| Crystal | Symmetry | Method | Remark | Directional harmonic mean hole mass ⟨1/mh*⟩⁻¹ [m0] |
|---|---|---|---|---|
| ordered Cs0.25K0.25Na0.5MgAs | #107 | r2SCAN meta-GGA | doubtful | 0.665 |